crystal, system, functional, remark, segregation energy from the same sort of site in bulk RuAl (negative if bound) at the most stable site [eV]
H interstitial at the Σ3 (111)[1-10] symmetric tilt grain boundary of CsCl-type RuAl, GB solute coverage = 1.62 atoms nm⁻², RPBE, not checked against measurements, -0.05